Calculated properties

When an O vacancy in amorphous In-Ga-Zn oxide (In:Ga:Zn = 1:3:6) (mean over O sites bonded to 1 Ga + 3 Zn) is calculated with DFT-r2SCAN (remark: a learned potential made the glass; not checked against measurements), the energy relative to the average O site (charge +2) is 0.04 eV.

We ran DFT-r2SCAN on H interstitial in amorphous In-Ga-Zn-O (In:Ga:Zn = 10:1:1) (averaged over O sites with 3 In + 1 Ga neighbours) (remark: a learned potential made the glass; not checked against measurements) and found that its energy relative to the average O site (charge +1) is 0.23 eV.

We ran DFT-r2SCAN on vacant O site in amorphous In–Ga–Zn oxide (In:Ga:Zn = 2:1:2) (averaged over O sites with 1 In + 2 Zn neighbours) (remark: a learned potential made the glass; not checked against measurements) and found that its energy relative to the average O site (charge +2) is 0.10 eV.

When an O vacancy in amorphous In-Ga oxide (In:Ga = 3:1) (mean over O sites bonded to 4 In) is calculated with DFT-r2SCAN (remark: a learned potential made the glass; not checked against measurements), the energy relative to the average O site (charge +2) is -0.01 eV.

We ran DFT-r2SCAN on H interstitial in low-density amorphous InGaZnO4 (5.24 g/cm³) (averaged over O sites coordinated by 1 In, 1 Ga and 1 Zn) (remark: a learned potential made the glass; not checked against measurements) and found that its energy relative to the average O site (charge +1) is -0.07 eV.

We ran DFT-r2SCAN on vacant O site in amorphous In–Ga–Zn oxide (In:Ga:Zn = 2:1:1) (averaged over O sites with 1 In + 2 Ga neighbours) (remark: a learned potential made the glass; not checked against measurements) and found that its energy relative to the average O site (charge +2) is 0.18 eV.

We ran DFT-r2SCAN on H interstitial in amorphous In-Ga-Zn-O (In:Ga:Zn = 3:1:2) (averaged over O sites coordinated by 2 In, 1 Ga and 1 Zn) (remark: a learned potential made the glass; not checked against measurements) and found that its energy relative to the average O site (charge +1) is 0.16 eV.

We ran DFT-r2SCAN on H interstitial in amorphous In-Ga-Zn-O (In:Ga:Zn = 2:1:3) (averaged over O sites with 2 In + 1 Zn neighbours) (remark: a learned potential made the glass; not checked against measurements) and found that its energy relative to the average O site (charge +1) is -0.33 eV.

When interstitial H in amorphous In-Ga-Zn oxide (In:Ga:Zn = 3:2:1) (mean over O sites bonded to 1 In + 1 Ga + 1 Zn) is calculated with DFT-r2SCAN (remark: a learned potential made the glass; not checked against measurements), the energy relative to the average O site (charge +1) is -0.21 eV.

We ran DFT-r2SCAN on H interstitial in amorphous In-Ga-Zn-O (In:Ga:Zn = 1:1:4) (averaged over O sites coordinated by 2 In, 1 Ga and 1 Zn) (remark: a learned potential made the glass; not checked against measurements) and found that its energy relative to the average O site (charge +1) is 0.21 eV.

When an O vacancy in amorphous In-Ga-Zn oxide (In:Ga:Zn = 5:1:3) (mean over O sites bonded to 3 In + 1 Ga) is calculated with DFT-r2SCAN (remark: a learned potential made the glass; not checked against measurements), the energy relative to the average O site (charge +2) is 0.13 eV.

We ran DFT-r2SCAN on H interstitial in amorphous In-Ga-Zn-O (In:Ga:Zn = 3:1:1) (averaged over O sites with 1 In + 3 Zn neighbours) (remark: a learned potential made the glass; not checked against measurements) and found that its energy relative to the average O site (charge +1) is -0.13 eV.